First-principles data

Task: estimate the DFT-r2SCAN result for Ni$_2$VSi (P2$_1$/m, monoclinic) (15 GPa).
Answer: largest Ni–ligand distance in the first coordination shell 2.676 Å and volume change -5.904 %

Task: estimate the DFT-r2SCAN result for TiPd2In (P4/mmm).
Answer: mass density 9.334 g cm⁻³, average nearest-neighbor distance ⟨d$_{NN}$⟩ 2.742 Å, lattice parameter a 3.252 Å, c 6.316 Å and mean bond length between the Ti site and its 14 nearest neighbours 2.917 Å

Task: estimate the DFT-r2SCAN result for Ni$_4$PtFeMn$_4$ (P4mm, tetragonal).
Answer: net magnetization 2.20 μB per atom

Task: estimate the DFT (LDA) result for Mo$_2$Sr$_3$Se$_7$ (I4/mmm, tetragonal).
Answer: electronic density of states near the Fermi level (within about 0.4 eV) 0.773 states/eV per atom, spin polarisation of the electronic states near the Fermi level 17.47 % and maximum spin magnetic moment on a single atom 0.698 μ_B

Q: What does PBEsol+SOC give for V$_2$YO$_6$ (P$\bar{3}$1m, trigonal)?
A: The net magnetization is 0.11 μB per atom.

Task: estimate the MACE-MPA-0 (machine-learned potential) result for TiMnLaSi$_2$ (I$\bar{4}$m2, tetragonal).
Answer: bulk modulus B 94 GPa

Q: What does EAM (force field) give for NiPt$_4$Co$_5$ (P3m1, trigonal)?
A: The lowest ω$_{opt}$(Γ) (< 0 if imaginary) is 30.41 cm⁻¹.

Q: What does DFT-PBEsol give for Mn4Pt2CuAg (C222) (+3% biaxial strain in the (001) plane)?
A: The cell volume per atom is 14.2 Å^3/atom.